{"formula": "Pd3PtSn4", "sg": "Pm, monoclinic", "xc": "MACE-MPA-0 (machine-learned potential)", "enthalpy of formation [eV per atom]": -0.53}
{"formula": "AgAl2S3I", "sg": "Cm, monoclinic", "xc": "DFT-PBEsol", "θD^el [K]": 253.2}
{"formula": "Ba2CdB2O6", "sg": "C2/m, monoclinic", "xc": "hybrid DFT (HSE06)", "volume per atom [Å³/atom]": 13.7}
{"formula": "YZr2Cu", "sg": "P4mm", "xc": "SCAN", "volume per atom [Å³/atom]": 22.1}
{"formula": "TiNiGe", "sg": "Pnma, orthorhombic", "xc": "DFT-PBEsol", "volume per atom [Å³/atom]": 13.5}
{"formula": "RbCsO", "sg": "F-43m, cubic", "xc": "vdW-DF-cx", "volume per atom [Å³/atom]": 26.6}
{"formula": "SrTiF5", "sg": "C2/c, monoclinic", "xc": "optPBE-vdW", "volume per atom [Å³/atom]": 17.0}
{"formula": "CuIn3P2Se2", "sg": "P-4m2, tetragonal", "xc": "MACE-MPA-0 (machine-learned potential)", "bulk modulus B0 [GPa]": 56}
{"formula": "ordered Ti0.5Zr0.5S0.5Se1.5", "sg": "P3m1, trigonal", "xc": "r2SCAN+rVV10", "softest optical mode frequency at q = 0 (negative if unstable) [cm⁻¹]": 27.66}
{"formula": "KCd2InTe2Se2", "sg": "Fmm2, orthorhombic", "xc": "DFT-PBEsol", "vt (polycrystal) [km s⁻¹]": 1.313, "θD^el [K]": 136.9}
{"formula": "Ti3TaSe6Te2", "sg": "P2/m, monoclinic", "xc": "r2SCAN+rVV10", "enthalpy of formation [eV per atom]": -1.09}
{"formula": "Pt3Pd3Ag3CdIn2", "sg": "Cmm2", "xc": "DFT-PBEsol", "density of states within about 0.4 eV of the Fermi energy [states/eV per atom]": 0.284, "GH [GPa]": 51.66, "Hill-averaged Young's modulus [GPa]": 140.1, "Poisson's ratio (Hill)": 0.356, "longitudinal sound velocity vl (polycrystalline) [km s⁻¹]": 4.157, "vt (polycrystal) [km s⁻¹]": 1.965}
{"formula": "LaPdGe2Si", "sg": "I4mm, tetragonal", "case": "+1% biaxial strain parallel to (100)", "xc": "DFT-PBEsol", "softest optical mode frequency at q = 0 (negative if unstable) [cm⁻¹]": 93.79}
{"formula": "manganese aluminum (MnAl)", "sg": "Pm-3m, cubic", "case": "+1% biaxial strain parallel to (111)", "xc": "SevenNet-l3i5 (machine-learned potential)", "energy difference ΔE with respect to the unstrained lattice [meV atom⁻¹]": 1.932, "direction-averaged in-plane stress σip (positive for tension) [GPa]": 2.344}
{"formula": "PtPd2Cd", "sg": "P4/mmm, tetragonal", "xc": "DFT (LDA)", "bulk modulus B0 [GPa]": 206}
{"formula": "Y3B2", "sg": "R-3m, rhombohedral", "case": "with the lattice vectors of Y3C2", "xc": "r2SCAN+D3(BJ)", "remark": "without LO-TO splitting", "highest phonon wavenumber at q = 0 (without LO–TO splitting) [cm⁻¹]": 489}